Computed values

formula  case  method  remark  result
the aqueous conversion of [ZrF(OH)4(H2O)]⁻ (distorted octahedral, singlet) to [ZrF(OH)4]⁻ (trigonal bipyramidal, singlet)  balanced by liquid water  PBE0-D3(BJ)/SMD//B3LYP-D4 with no outer waters  not checked against measurements  standard Gibbs energy difference (products − reactants) at 25 °C 1.8 kJ mol⁻¹
the gas-phase ion-pair formation e⁻ + ZrCl2I → ZrClI⁺ + Cl⁻ + e⁻  -  ωB97M-V//ωB97X-D3(BJ)  not checked against measurements  thermochemical onset at 0 K 8.77 eV
amorphous SiO2 with 4.1 OH per nm²  reaction O-H* + HfCl4 → O-HfCl3* + HCl at a full inhibitor layer of (dimethylamino)trimethylsilane (bound by SiMe3(NMe2) + H* → SiC3H9* + C2H7N; 2.8 per nm²), 1.45 nm² cell  r²SCAN+rVV10  one patch of a glass that a learned potential made; the slab has a lower form  H–Cl distance between the reacting atoms in the transition state 1.36 angstrom; Hf–O distance between the reacting atoms in the transition state 2.05 angstrom; O–H distance between the reacting atoms in the transition state 1.55 angstrom; Hf–Cl distance between the reacting atoms in the transition state 2.87 angstrom
gas-phase dissociation Te(OH)(OMe) → Te(OMe) + OH  -  PBE0-D3(BJ)//ωB97X-D3(BJ)  not checked against measurements  BDE(0 K) 2.77 eV
oxygen vacancy in amorphous indium–gallium–zinc oxide (In:Ga:Zn atomic ratio 4:1:1)  -  hybrid DFT (HSE06)  a learned potential made the glass; not checked against measurements  inter-sample standard deviation of the long-range activation barrier for migration from the deepest site, charge state +2 0.24 eV
intermediate in the aqueous cleavage of the Ge-H bond of GeH(GeH3)F-H (a cluster model of germanium) by water  3 further explicit waters, in pure water, associative path; at this point: adduct  B3LYP-D4/C-PCM  -  internuclear distance of the scissile Ge–H bond to the leaving group 1.531 angstrom; new Ge–O bond length 2.431 angstrom; angle between the newly bound group and the leaving group at the reaction center 79 °
monoclinic (P21/c) HfO2 with Mn on 3.12% of the cation sites and compensating vacancies on 1.56% of the O sites  stress-free, one quasi-random Hf31MnO63 cell  r²SCAN+rVV10  -  ECN of Mn 5.7; mean Mn bond length 2.163 angstrom; ECN of Hf 6.7; mean Hf bond length 2.123 angstrom; ECN of O 3.4; mean O bond length 2.125 angstrom
Ni at the Σ19 (116)[1-10] symmetric tilt grain boundary in bcc Mo  substituting for Mo, 3.27 solute atoms per nm²  LAK + Landauer transport  the same calculation in r2SCAN missed its lab check on pure metals' clean boundaries; may not be converged  solute contribution to the specific grain boundary resistance -0.105 fΩ m²; specific resistance (resistance × area) 0.791 fΩ m²; mean electron reflection probability 48.6 %; ballistic Landauer conductance per unit area 0.6139 ×10¹⁵ S/m²